DFT results

crystal & space group & case & functional & mean atomic volume [Å³ per atom] \\
\hline
CdSnO$_3$ (cadmium metastannate) & R32 & (0001) biaxial strain, ε = -3% & MACE-MPA-0 (machine-learned potential) & 13.0 \\